Calculated properties

r²SCAN gives Mg2Pd5As2 [P4/mmm, #123] a reflectance at 450 nm of 55 %, a reflectance at 550 nm of 60 %, a reflectance at 633 nm of 67 % and a reflectance at 650 nm of 67 %.
r²SCAN+rVV10 predicts that Sn2SbTe4 [Cmmm, #65] has a reflectance at 450 nm of 65 %, a reflectance at 550 nm of 60 %, a reflectance at 633 nm of 60 % and a reflectance at 650 nm of 59 %.
r²SCAN predicts that ZrCuAl [P-62m, #189] has a reflectance at 450 nm of 54 %, a reflectance at 550 nm of 55 %, a reflectance at 633 nm of 55 % and a reflectance at 650 nm of 55 %.
r²SCAN gives SrPdZn [P63/mmc, #194] a reflectance at 450 nm of 52 %, a reflectance at 550 nm of 59 %, a reflectance at 633 nm of 55 % and a reflectance at 650 nm of 54 %.